Computed values

With r2SCAN ΔSCF, we obtain for an O atom (of a hydroxyl; neighbours In at 2.19 Å (which has 6 O), In at 2.27 Å (6 O), In at 2.29 Å (5 O); H at 0.973 Å; 0.97 Å from the defect) at interstitial H (charge -1; as a hydroxyl; nearest metals In at 2.6 Å, In at 2.7 Å, In at 2.7 Å, In at 2.9 Å and In at 3.5 Å) in In2O3 with an amorphous structure (remark: a learned potential made the glass; it may ionize in a larger cell; metals trap two of the electrons, and in HSE06 such forms are almost never as stable as charge +1; includes a lasting rearrangement of the glass; without the cell's charged background, about 0.2 eV higher per unit of positive charge) a core-level O 1s binding-energy shift (relative to its element's mean in the defect-free film) of 1.96 eV. With r2SCAN ΔSCF on HSE06 geometries, we obtain for an O atom (bonded to 3 Al at 1.73 to 1.88 Å; 1.8 Å from the defect's centre; 4.8 Å into the amorphous Al2O3 from the interface) at an O vacancy (charge +2; 4.2 Å into the amorphous Al2O3 from the interface) in a stack of non-crystalline ZrO2 layer over a non-crystalline Al2O3 underlayer (remark: atoms' shifts narrowly missed their lab check; one small model of the interface; includes a wider rearrangement of the stack; includes this model's interface dipole) a core-level O 1s binding-energy shift (relative to the mean line inside the amorphous ZrO2 without the defect) of 1.47 eV. With HSE06 ΔSCF on r2SCAN geometries, we obtain for a complex of substitutional Ga on the Al site and substitutional Ga on the Al site (Ga(Al)–Ga(Al)) in sapphire (Al2O3) (charge 0, atom: O with 2 Al at 1.85 Å and 2 Ga at 2.05 Å, 2.0 Å from the defect) (remark: such values missed their lab check) a core-level O 1s binding-energy shift (relative to the perfect crystal) of -0.26 eV. Calculations on an O atom (bonded to C and Si, and to Cu of the surface; one of 2 alike) of intact adsorbed Si(OMe)4 on bare Cu(111) (coverage 1.14 per nm²) with r2SCAN ΔSCF on r2SCAN+rVV10 geometries (remark: not checked against measurements) yield a core-level O 1s binding-energy shift (relative to O bonded to C and Si in gaseous Si(OMe)4, after adding the adsorbate-free surface's work function) of -0.18 eV, an initial-state part of the O 1s shift (relative to O bonded to C and Si in gaseous Si(OMe)4, after adding the adsorbate-free surface's work function) of 2.15 eV and a final-state (screening) part of the O 1s shift (relative to O bonded to C and Si in gaseous Si(OMe)4, after adding the adsorbate-free surface's work function) of -2.33 eV. Calculations on an O atom (neighbours In at 2.12 Å (which has 5 O), In at 2.13 Å (5 O), In at 2.42 Å (5 O), In at 2.49 Å (6 O); 2.44 Å from the defect) at an O vacancy (charge +2; the missing O was bonded to 4 In; nearest metals In at 2.4 Å, In at 2.4 Å, In at 2.7 Å, In at 2.9 Å and Zn at 3.6 Å) in amorphous InZnO_x (In/Zn = 2/1) with r2SCAN ΔSCF (remark: not checked against measurements; a learned potential made the glass; without the cell's charged background, about 0.2 eV higher per unit of positive charge) yield a core-level O 1s binding-energy shift (relative to its element's mean in the defect-free film) of 0.05 eV. With HSE06 ΔSCF on r2SCAN geometries, we obtain for a complex of the Ga self-interstitial and substitutional Ca on the Ga site (Ga(i)–Ca(Ga)) in monoclinic Ga2O3 (charge +2, on the Ga site with 4 O at 1.84 to 1.87 Å and the Ga site with 6 O at 1.94 to 2.07 Å, atom: O with 4 Ga at 1.88 to 2.22 Å and 1 Ca at 2.59 Å, 1.8 Å from the defect) (remark: such values missed their lab check) a core-level O 1s binding-energy shift (relative to the same site in the perfect crystal) of 1.32 eV and a core-level O 1s binding-energy shift (relative to the mean over O's sites in the perfect crystal) of 1.42 eV. Calculations on an O atom (bonded to 3 Ti of the surface; one of 4 alike) of reacted RuO4 (split into Ru (on Ti) and 4 × O (on Ti)) on bare TiN(111), ending in Ti (coverage 1.08 per nm²) with RPBE ΔSCF on r2SCAN+rVV10 geometries (remark: not checked against measurements; other products may be lower) yield a core-level O 1s binding-energy shift (relative to O bonded to Ru in gaseous RuO4, after adding the adsorbate-free surface's work function) of -4.54 eV. Calculations on an O atom (of a hydroxyl; neighbours Ga at 2.04 Å (which has 5 O), Zn at 2.17 Å (6 O), In at 2.36 Å (5 O); H at 0.972 Å; 0.97 Å from the defect) at interstitial H (charge +1; as a hydroxyl; nearest metals Ga at 2.5 Å, In at 2.5 Å, Ga at 2.8 Å, Zn at 2.9 Å and In at 2.9 Å) in amorphous In-Ga-Zn-O (In:Ga:Zn = 2:1:3) with HSE06 ΔSCF on r2SCAN geometries (remark: a learned potential made the glass; without the cell's charged background, about 0.2 eV higher per unit of positive charge) yield a core-level O 1s binding-energy shift (relative to its element's mean in the defect-free film) of 1.59 eV. With PBEsol ΔSCF on HSE06 geometries, we obtain for an O atom (bonded to 2 Si at 1.58 to 1.61 Å with an angle of 147°; 3.0 Å from the defect's centre; 2.6 Å into the amorphous Si2N2O from the interface) at a Si dangling bond (backed by two N and one O) with added F (charge 0; 3.2 Å into the amorphous Si2N2O from the interface) in a stack of Si2N2O on (001) silicon (remark: atoms' shifts narrowly missed their lab check; one small model of the interface) a core-level O 1s binding-energy shift (relative to the mean line inside the amorphous Si2N2O without the defect) of -0.12 eV, an initial-state part of the O 1s shift (relative to the mean line inside the amorphous Si2N2O without the defect) of -0.12 eV and a final-state (screening) part of the O 1s shift (relative to the mean line inside the amorphous Si2N2O without the defect) of 0.00 eV. Calculations on an O atom (bonded to 2 Si at 1.61 to 1.63 Å with an angle of 159°; 2.3 Å from the defect's centre; 0.1 Å into the Si0.75Ge0.25 from the Si0.75Ge0.25/SiO2 interface at the channel's lower face) at a Si dangling bond (backed by two Ge and one O) with added S (charge 0; spin moment 1 μB; 0.8 Å into the amorphous SiO2 from the Si0.75Ge0.25/SiO2 interface at the channel's lower face) in a stack of HfO2/SiO2 on Si0.75Ge0.25(001) strained to Si with PBEsol ΔSCF on HSE06 geometries (remark: atoms' shifts narrowly missed their lab check; one small model of the interface; the alloy is an ordered stand-in; the mean of any spin-split line) yield a core-level O 1s binding-energy shift (relative to the same atom without the defect) of -0.56 eV. Calculations on an O atom (neighbours In at 2.18 Å (which has 5 O), In at 2.26 Å (5 O), In at 2.31 Å (6 O), In at 2.35 Å (5 O); 2.15 Å from the defect) at an O vacancy (charge +2; the missing O was bonded to 2 In and 1 Zn; nearest metals Zn at 1.9 Å, In at 1.9 Å, In at 2.3 Å, In at 3.1 Å and In at 3.2 Å) in amorphous In-Ga-Zn-O (In:Ga:Zn = 4:1:1) with r2SCAN ΔSCF (remark: not checked against measurements; a learned potential made the glass; without the cell's charged background, about 0.2 eV higher per unit of positive charge) yield a core-level O 1s binding-energy shift (relative to its element's mean in the defect-free film) of -0.19 eV. Calculations on an O atom (bonded to 2 Si at 1.62 to 1.66 Å with an angle of 142°; 3.3 Å from the defect's centre; 0.9 Å into the amorphous SiO2 from the interface) at a Si dangling bond (backed by three Si, a centre of the Pb family) (charge 0; spin moment 1 μB; 0.8 Å into the Si0.75Ge0.25 from the interface) in a stack of SiO2 on the (110) surface of Si0.75Ge0.25 constrained in plane to the silicon lattice with PBEsol ΔSCF on HSE06 geometries (remark: atoms' shifts narrowly missed their lab check; one small model of the interface; the mean of any spin-split line) yield a core-level O 1s binding-energy shift (relative to the mean line inside the amorphous SiO2 without the defect) of -0.94 eV. With r2SCAN ΔSCF on HSE06 geometries, we obtain for an O atom (bonded to 1 Si at 1.62 Å and 1 Hf at 1.97 Å with an angle of 132°; 2.4 Å from the defect's centre; 1.5 Å into the amorphous SiO2 from the interface) at interstitial H (charge -1; 2.3 Å into the amorphous SiO2 from the interface) in a stack of non-crystalline HfO2 layer over a non-crystalline SiO2 underlayer (remark: atoms' shifts narrowly missed their lab check; one small model of the interface; includes this model's interface dipole) a core-level O 1s binding-energy shift (relative to the mean line inside the amorphous HfO2 without the defect) of -0.13 eV. Calculations on an O atom (of a hydroxyl; neighbours Ga at 1.84 Å (which has 4 O), In at 2.13 Å (6 O); H at 1.029 Å; 1.03 Å from the defect) at interstitial H (charge -1; as a hydroxyl; nearest metals Ga at 2.1 Å, Ga at 2.3 Å, In at 2.4 Å, Zn at 2.7 Å and Zn at 3.2 Å) in amorphous In-Ga-Zn-O (In:Ga:Zn = 2:3:1) with r2SCAN ΔSCF (remark: a learned potential made the glass; the structure isn't a minimum in HSE06; metals trap two of the electrons, and in HSE06 such forms are almost never as stable as charge +1; without the cell's charged background, about 0.2 eV higher per unit of positive charge) yield a core-level O 1s binding-energy shift (relative to its element's mean in the defect-free film) of 0.89 eV. With HSE06 ΔSCF on r2SCAN geometries, we obtain for an O atom (neighbours Zn at 1.95 Å (which has 5 O), Zn at 1.95 Å (4 O), Zn at 2.01 Å (5 O), In at 2.11 Å (5 O); 3.52 Å from the defect) at an O vacancy holding one H (charge +1; as H on metal; the missing O was bonded to 1 In and 3 Zn; nearest metals Zn at 1.7 Å, Zn at 2.0 Å, Zn at 2.3 Å, In at 2.8 Å and In at 3.1 Å) in amorphous InZnO_x (In/Zn = 1/2) (remark: not checked against measurements; a learned potential made the glass; includes a lasting rearrangement of the glass; without the cell's charged background, about 0.2 eV higher per unit of positive charge) a core-level O 1s binding-energy shift (relative to its element's mean in the defect-free film) of 0.25 eV. With r2SCAN ΔSCF, we obtain for an O atom (neighbours In at 2.14 Å (which has 5 O), In at 2.17 Å (6 O), Zn at 2.18 Å (5 O), In at 2.19 Å (6 O); 2.9 Å from the defect) at an O vacancy holding one H (charge +1; as H on metal; the missing O was bonded to 1 In and 2 Ga; nearest metals Ga at 1.7 Å, In at 2.7 Å, Ga at 2.9 Å, Ga at 3.0 Å and Zn at 3.1 Å) in amorphous In-Ga-Zn-O (In:Ga:Zn = 1:2:1) (remark: not checked against measurements; a learned potential made the glass; without the cell's charged background, about 0.2 eV higher per unit of positive charge) a core-level O 1s binding-energy shift (relative to its element's mean in the defect-free film) of -0.92 eV. Calculations on an O atom (bonded to C and Al, and to Ge of the surface) of intact adsorbed AlMe2(OiPr) on bare Ge(100), with buckled dimers (p(2×2)) (coverage 0.78 per nm²) with r2SCAN ΔSCF on r2SCAN+rVV10 geometries (remark: not checked against measurements) yield a core-level O 1s binding-energy shift (relative to O bonded to C and Al in gaseous AlMe2(OiPr)) of -0.10 eV, an initial-state part of the O 1s shift (relative to O bonded to C and Al in gaseous AlMe2(OiPr)) of 2.15 eV and a final-state (screening) part of the O 1s shift (relative to O bonded to C and Al in gaseous AlMe2(OiPr)) of -2.25 eV. With r2SCAN ΔSCF, we obtain for an O atom (neighbours Zn at 1.88 Å (which has 4 O), Zn at 2.00 Å (4 O), In at 2.03 Å (5 O); 2.5 Å from the defect) at interstitial H (charge -1; as H on metal; nearest metals Zn at 1.7 Å, Zn at 1.7 Å, Zn at 2.1 Å, Zn at 2.6 Å and In at 3.1 Å) in amorphous In-Zn oxide (In:Zn = 1:5) (remark: not checked against measurements; a learned potential made the glass; usually not the lowest form at this charge; without the cell's charged background, about 0.2 eV higher per unit of positive charge) a core-level O 1s binding-energy shift (relative to its element's mean in the defect-free film) of -0.97 eV. With HSE06 ΔSCF, we obtain for an O atom (bonded to 3 Hf at 2.03 to 2.16 Å; 2.5 Å from the defect's centre; 3.4 Å into the amorphous HfO2 from the SiO2/HfO2 interface nearest the channel's upper face) at an O vacancy (charge 0; 2.7 Å into the amorphous HfO2 from the SiO2/HfO2 interface nearest the channel's upper face) in a stack of HfO2/SiO2 on Si(001) (remark: atoms' shifts narrowly missed their lab check; one small model of the interface; includes this model's interface dipole) a core-level O 1s binding-energy shift (relative to the mean line inside the amorphous SiO2 on the channel's upper face without the defect) of -1.59 eV. With HSE06 ΔSCF on r2SCAN geometries, we obtain for an O atom (neighbours Ga at 1.90 Å (which has 4 O), Zn at 1.97 Å (4 O), Zn at 2.03 Å (3 O), In at 2.17 Å (5 O); 2.61 Å from the defect) at an O vacancy (charge 0; the missing O was bonded to 1 Ga and 3 Zn; nearest metals Ga at 1.6 Å, Zn at 1.7 Å, Zn at 1.8 Å, Zn at 2.7 Å and Zn at 3.0 Å) in amorphous In-Ga-Zn-O (In:Ga:Zn = 1:3:6) (remark: not checked against measurements; a learned potential made the glass) a core-level O 1s binding-energy shift (relative to its element's mean in the defect-free film) of 0.83 eV. With HSE06 ΔSCF on r2SCAN geometries, we obtain for an O atom (neighbours In at 2.11 Å (which has 5 O), In at 2.12 Å (6 O), In at 2.15 Å (4 O); 2.46 Å from the defect) at interstitial H (charge -1; as H on metal; nearest metals In at 1.9 Å, In at 2.0 Å, In at 2.6 Å, In at 3.2 Å and In at 3.5 Å) in amorphous InZnO_x (In/Zn = 1/1) (remark: not checked against measurements; a learned potential made the glass; usually not the lowest form at this charge; without the cell's charged background, about 0.2 eV higher per unit of positive charge) a core-level O 1s binding-energy shift (relative to its element's mean in the defect-free film) of -0.42 eV. With PBEsol ΔSCF on r2SCAN geometries, we obtain for a complex of substitutional S on the O site and substitutional Ca on the Hf site (S(O)–Ca(Hf)) in m-HfO2 (charge 0, on the O site with 3 Hf at 2.04 to 2.14 Å, atom: O with 1 S at 1.70 Å, 2 Hf at 2.11 to 2.44 Å and 1 Ca at 2.24 Å, 1.7 Å from the defect) (remark: such values missed their lab check) a core-level O 1s binding-energy shift (relative to the same site in the perfect crystal) of 1.56 eV and a core-level O 1s binding-energy shift (relative to the mean over O's sites in the perfect crystal) of 1.32 eV. Calculations on an O atom (bonded to 3 Zr at 2.04 to 2.48 Å; 2.4 Å from the defect's centre; 3.7 Å into the amorphous Hf0.5Zr0.5O2 from the SiO2/Hf0.5Zr0.5O2 interface nearest the channel's lower face) at an O vacancy (charge 0; 2.8 Å into the amorphous Hf0.5Zr0.5O2 from the SiO2/Hf0.5Zr0.5O2 interface nearest the channel's lower face) in a stack of Hf0.5Zr0.5O2/SiO2 on Si(001) with PBEsol ΔSCF on HSE06 geometries (remark: atoms' shifts narrowly missed their lab check; one small model of the interface; a final state kept from drawing electrons into an empty level; includes this model's interface dipole) yield a core-level O 1s binding-energy shift (relative to the mean line inside the amorphous SiO2 on the channel's upper face without the defect) of -1.66 eV, an initial-state part of the O 1s shift (relative to the mean line inside the amorphous SiO2 on the channel's upper face without the defect) of 0.05 eV and a final-state (screening) part of the O 1s shift (relative to the mean line inside the amorphous SiO2 on the channel's upper face without the defect) of -1.71 eV. With r2SCAN ΔSCF on HSE06 geometries, we obtain for an O atom (bonded to 3 Ga at 1.86 to 2.05 Å; 2.1 Å from the defect's centre; 1.6 Å into the β-Ga2O3 from the interface) at an O vacancy (charge +2; 3.1 Å into the β-Ga2O3 from the interface) in a stack of a-Al2O3/β-Ga2O3(-201) (remark: atoms' shifts narrowly missed their lab check; one small model of the interface; the glass has partly ordered) a core-level O 1s binding-energy shift (relative to the mean line inside the β-Ga2O3 without the defect) of 0.71 eV. Calculations on a complex of a vacancy on the O sublattice and substitutional Ta on the Zr site (V(O)–Ta(Zr)) in monoclinic ZrO2 (space group P21/c) (charge +1, on the O site with 4 Zr at 2.15 to 2.27 Å, atom: O with 1 Ta at 1.94 Å and 2 Zr at 2.15 to 2.18 Å, 1.9 Å from the defect) with r2SCAN ΔSCF (remark: such values missed their lab check) yield a core-level O 1s binding-energy shift (relative to the same site in the perfect crystal) of 0.59 eV, a core-level O 1s binding-energy shift (relative to the mean over O's sites in the perfect crystal) of 0.36 eV, an initial-state part of the O 1s shift (relative to the same site in the perfect crystal) of 0.77 eV and a final-state (screening) part of the O 1s shift (relative to the same site in the perfect crystal) of -0.18 eV. Calculations on an O atom (bonded to 2 Si of the surface) of reacted H2O2 (split into H2O (with no bond to the surface) and O (on Si)) on (111) face of silicon whose topmost atoms each carry a single chlorine atom (coverage 0.87 per nm²) with r2SCAN ΔSCF on r2SCAN+rVV10 geometries (remark: not checked against measurements; other products may be lower) yield a core-level O 1s binding-energy shift (relative to O bonded to H and O in gaseous H2O2) of -4.11 eV, an initial-state part of the O 1s shift (relative to O bonded to H and O in gaseous H2O2) of -0.58 eV and a final-state (screening) part of the O 1s shift (relative to O bonded to H and O in gaseous H2O2) of -3.53 eV. Calculations on an O atom (bonded to C, and to 2 La of the surface) of intact adsorbed HCOOH on adsorbate-free hexagonal La2O3(0001) (coverage 0.83 per nm²) with r2SCAN ΔSCF on r2SCAN+rVV10 geometries (remark: its lab check passed, but had no case like this; the substrate's O line converged slowly; at best metastable, as a reacted form is lower; a bond of the surface opens; a little less sure, as it converged slowly) yield a core-level O 1s binding-energy shift (relative to the substrate's own line) of 2.02 eV and a final-state (screening) part of the O 1s shift (relative to the substrate's own line) of 1.25 eV. Calculations on an O atom (neighbours Ga at 1.81 Å (which has 4 O), Ga at 1.92 Å (4 O), Zn at 2.05 Å (3 O); 2.45 Å from the defect) at interstitial H (charge -1; as H on metal; nearest metals Zn at 1.6 Å, Ga at 1.9 Å, Ga at 2.9 Å, Ga at 2.9 Å and Ga at 3.0 Å) in amorphous GaZnO_x (Ga/Zn = 2/1) with LAK ΔSCF on r2SCAN geometries (remark: not checked against measurements; a learned potential made the glass; usually not the lowest form at this charge; without the cell's charged background, about 0.2 eV higher per unit of positive charge) yield a core-level O 1s binding-energy shift (relative to its element's mean in the defect-free film) of -0.84 eV. With PBEsol ΔSCF on r2SCAN geometries, we obtain for an added O atom (bonded to 6 Ti at 2.17 to 2.21 Å; 4.2 Å into the electrode from the electrode's outer plane) at O on N's site (4.2 Å into the electrode from the electrode's outer plane) in a stack of amorphous HfO2 layer between (001)-oriented TiN electrodes (remark: atoms' shifts narrowly missed their lab check; one small model of the interface; the stack has a lower, rebuilt form; the shift's zero is unsure by a few tenths of an eV; includes this model's interface dipole) a core-level O 1s binding-energy shift (relative to the mean line 3 to 5.5 Å from the metal in the amorphous HfO2 without the defect) of 0.10 eV, an initial-state part of the O 1s shift (relative to the mean line 3 to 5.5 Å from the metal in the amorphous HfO2 without the defect) of 0.84 eV and a final-state (screening) part of the O 1s shift (relative to the mean line 3 to 5.5 Å from the metal in the amorphous HfO2 without the defect) of -0.74 eV. With LAK ΔSCF on r2SCAN geometries, we obtain for an O atom (bonded to 2 Al at 1.72 to 1.86 Å and 1 La at 2.29 Å; bonded to the added La; 3.5 Å into the amorphous Al2O3 from the electrode's outer plane) at La on Al's site (2.4 Å into the amorphous Al2O3 from the electrode's outer plane) in a stack of Mo(110)–amorphous Al2O3–Mo(110) junction with O added at an areal density of 6.2 nm⁻² (remark: atoms' shifts narrowly missed their lab check; one small model of the interface; the stack has a lower, rebuilt form) a core-level O 1s binding-energy shift (relative to the same atom without the defect) of -0.63 eV. Calculations on an O atom (bonded to 1 Al at 1.77 Å, 1 Zn at 1.94 Å and 1 In at 2.14 Å; 2.5 Å from the defect's centre; 1.8 Å into the amorphous InGa3Zn2O8 from the interface) at N on O's site with added H (charge 0; 1.0 Å into the amorphous InGa3Zn2O8 from the interface) in a stack of non-crystalline Al2O3 layer over a non-crystalline InGa3Zn2O8 underlayer with HSE06 ΔSCF (remark: atoms' shifts narrowly missed their lab check; one small model of the interface) yield a core-level O 1s binding-energy shift (relative to the same atom without the defect) of 0.01 eV. Calculations on a complex of substitutional Sc on the Hf site and substitutional N on the O site (Sc(Hf)–N(O)) in ordered Hf0.5Zr0.5O2 (space group Pc) (polar orthorhombic phase, Hf and Zr in alternate (001) planes, charge +2, on the O site with 2 Hf at 2.04 to 2.13 Å and 1 Zr at 2.17 Å, atom: O with 1 N at 1.47 Å, 1 Sc at 2.12 Å, 1 Zr at 2.31 Å and 1 Hf at 2.64 Å, 1.5 Å from the defect) with HSE06 ΔSCF on r2SCAN geometries (remark: such values missed their lab check) yield a core-level O 1s binding-energy shift (relative to the same site in the perfect crystal) of 2.28 eV and a core-level O 1s binding-energy shift (relative to the mean over O's sites in the perfect crystal) of 2.04 eV.